1. Bi₂PbSe₂Te₂ (P2/m, monoclinic): revTPSS harmonic average of the effective mass of holes over crystal directions 0.225 m₀
2. Mo3Cd (Pm-3n): DFT (LDA) formation enthalpy 0.3 eV atom⁻¹
3. MgNbNi₂ (Fm3̄m, cubic): AM05 electronic DOS in a window of about ±0.2 eV centered on the Fermi energy 0.982 states/eV per atom, Fermi-surface average of v_F 2.757 10⁵ m/s
4. CGaHfNb (P6̄m2, hexagonal): hybrid DFT (HSE06) calculated band gap E_g 0.0 eV
5. Co₁₃Sn₃ (Pm3̄m, cubic): PET-OMat-S (machine-learned potential) formation enthalpy 0.1 eV atom⁻¹
6. ZrSnSSe3, sheet: DFT (r2SCAN) EA 6.1 eV
7. NSnTi₂ (P6₃/mmc, hexagonal): AM05 electronic DOS in a window of about ±0.2 eV centered on the Fermi energy 0.750 states/eV per atom
8. PbSnO3 (C2/m), +0.75% biaxial strain in the (001) plane: r2SCAN+rVV10 lattice parameter a 14.34 angstrom, unit-cell edge length b 3.274 angstrom, lattice parameter c 7.517 angstrom, ρ 8.089 g/cm^3, average nearest-neighbor distance 2.097 angstrom, shortest center-to-vertex distance in the Sn coordination polyhedron 2.036 angstrom [experimental value: unstrained PbSnO3 (phase not stated): density 8.1 g/cm³]
9. Ba₂F₁₂HfZr (C222, orthorhombic): DFT-PBEsol V/N 15 Å³ per atom
10. N₂Sc₃Y (P6₃/mmc, hexagonal), -1.2% biaxial strain in the (0001) plane: DFT (r2SCAN) electronic DOS in a window of about ±0.4 eV centered on the Fermi energy 0.698 states/eV per atom, E_strained − E_unstrained 4.254 meV per atom, mean in-plane stress σ_∥ (positive = tensile) -3.440 GPa
11. AuCoGa₂La (P4/nmm, tetragonal): DFT-PBEsol electronic DOS in a window of about ±0.2 eV centered on the Fermi energy 0.824 states/eV per atom
12. Fe₉PdPt₂ (P4/mmm, tetragonal): TM electronic DOS in a window of about ±0.4 eV centered on the Fermi energy 1.027 states/eV per atom, electron spin polarization in an energy window around E_F -54.67 %, max. atomic spin moment m_s 2.702 μB
13. C18H10Cl2O2Se2 (P21/c): DFT (LDA) harmonic average of the effective mass of holes over crystal directions 2.136 m₀
14. epsilon-I₄Te, +2.4% biaxial strain in the (001) plane: r2SCAN+D3(BJ) electron effective mass m* 1.23 m₀
15. BaKP (F4̄3m, cubic): DFT-PBEsol formation enthalpy -0.7 eV atom⁻¹
16. GaLa₂Ru₂Si (P4mm, tetragonal): OFR2 (remark: doubtful: it includes the strain energy of another functional's geometry) formation enthalpy -0.7 eV atom⁻¹
17. MoPt₂Se₆ (C2/m, monoclinic): rev-vdW-DF2 V/N 21 Å³ per atom
18. TaCdI4 (C2/m): revTPSS (remark: doubtful: it includes the strain energy of another functional's geometry) formation enthalpy -0.3 eV atom⁻¹
19. CuMnNi₆ (P4/mmm, tetragonal): HSE12 total magnetic moment per atom 1.1 Bohr magnetons per atom
20. AsBePRb₄ (P1, triclinic): PET-MAD-S 1.6 (machine-learned potential) G_VRH 6.24 GPa, aggregate Young's modulus Y (VRH) 16.63 GPa, maximum zone-centre phonon frequency ω_max of the modelled cell 838.2 cm-1, relative energy E_rel (reference: R3m ordering) -0.057 meV per atom, Poisson's ratio ν_H in the Hill approximation 0.332, isotropic aggregate V_P 2.912 km/s
21. AgAu₃Nb₆ (Amm2, orthorhombic): HSEsol+SOC electronic DOS in a window of about ±0.2 eV centered on the Fermi energy 0.510 states/eV per atom
22. MgO₆Sb₂ (C2/m, monoclinic): DFT (r2SCAN) optical absorption threshold at 10 per micron 3.981 eV, reflectance R at λ = 589 nm 11.75 %, refractive index at 589 nm 2.042, extinction coefficient at 589 nm 0.036, refractive index at 193 nm 1.976, extinction coefficient at 193 nm 0.545 [experimental value: MgO6Sb2 (bystromite, P42/mnm): refractive index 1.885 (at 589 nm)]
23. Rb2AgNiF6 (Fm-3m): DFT (r2SCAN) formation enthalpy -2.4 eV atom⁻¹
24. AsHfPTi (P6₃mc, hexagonal): hybrid DFT (HSE06) electronic DOS in a window of about ±0.2 eV centered on the Fermi energy 0.209 states/eV per atom, G_VRH 90.41 GPa, aggregate Young's modulus Y (VRH) 224.3 GPa, elastic tensor component C11 224.8 GPa, elastic tensor component C12 92.76 GPa, elastic tensor component C13 102.0 GPa